First-principles data

Task: estimate the PBEsol ΔSCF on r2SCAN+rVV10 geometries result for an In atom (in CH3In; bonded to C, and to Ta of the surface) of reacted InMe3 (split into CH3In (on Ta) and 2 × CH3 (on Ta)) on TaN(100) (cubic, clean, distorted) (surface coverage 0.65 nm⁻²) (remark: its lab check passed, but had no case like this; the thin slab distorts; the surface is metastable, as it has a lower form; the slab is probably too thin, so it may be 0.4 eV off; its calibration, in a metal, may not carry over; other products may be lower).
Answer: In 3d5/2 core-electron binding energy (CEBE) from E$_F$ on a scale anchored to one measured line 445.00 eV

Task: estimate the TASK result for O-deficient site (V_O) with 2 H added, close to the a-Al$_2$O$_3$/a-In$_3$GaZn$_2$O$_8$ interface (within non-crystalline Al$_2$O$_3$, 5.2 Å from interface no. 1) (remark: one site in one model; a metastable level in HSE06; the same calculation in HSE06 missed its lab check).
Answer: thermodynamic charge-state transition energy (+1/0) measured from the valence band top of amorphous In$_3$GaZn$_2$O$_8$ 0.51 eV

Q: What does optB88-vdW//rev-vdW-DF2 give for SiH$_2$I* dissociation to SiH$_2$* + I* on Ni-terminated δ-Ni$_2$Si(100) (cell axes ordered b < a < c) (remark: not checked against measurements; a pose with a barely broken bond is lower)?
A: The energy change of the surface reaction, each species adsorbed on its own is -0.23 eV.

Task: estimate the transition-state theory on optB88-vdW//r2SCAN+rVV10 result for the reaction Ru(dmbd)(CO)3 → Ru(dmbd)(CO)2* + CO* (Ru(dmbd)(CO)3 = tricarbonyl(2,3-dimethylbutadiene)ruthenium) at a full inhibitor layer of butylphosphonic acid (bound by BuPO3H2 → PC4H10O3* + ½ H2; 5.7 per nm²), less one molecule per cell, on clean (0001) facet of Ru (10 Pa gas pressure, 1.57 nm² cell) (remark: not checked against measurements; from a constrained structure, not a true saddle; the reference layer relaxed to a lower form; the top may be a constrained point on the way into the layer; with estimated vibrations).
Answer: log k (base 10, k in s⁻¹) for the surface reaction from the adsorbed state at 250 °C -16.5

Task: estimate the r2SCAN with HSE06 band edges result for Cu on B's site in c-BAs (in the growth that favours it most, with chemical potentials relative to the elements of -0.09 eV for Cu and -0.24 eV for B) (remark: not checked against measurements).
Answer: formation energy at the VBM for charge state 0 2.25 eV and formation energy at the VBM for charge state -2 4.30 eV

Q: What does RPBE give for the (312) twin in MnP-type NiSi (remark: not checked against measurements; a lower structure may exist)?
A: The interfacial energy of the grain boundary is 0.951 J/m2.

Task: estimate the r2SCAN-D4 on a saddle from the learned potential OrbMol-v2 result for the metathesis reaction RhF$_6$ + SiH$_2$Cl$_2$ → RhClF$_5$ + SiH$_2$ClF in the gas phase (remark: not checked against measurements; DFT didn't confirm this saddle).
Answer: transition-state electronic energy relative to the separated reactants (quartet path) 20.9 kJ/mol

Q: What does r2SCAN+rVV10 give for hexagonal 2H-MoSe$_2$ (P63/mmc) with Se sites 2.08% occupied by Cl (6.7×10²⁰ dopants/cm³) (bulk layered crystal, periodic array of neutral dopants, at the undoped r2SCAN+rVV10 lattice, site symmetry 3m) (remark: not checked against measurements)?
A: The average Cl nearest-neighbor distance is 2.501 Å, the Cl displacement from the substitutional site is 0.07 Å and the mean undoped-host bond length at the substitution site is 2.530 Å.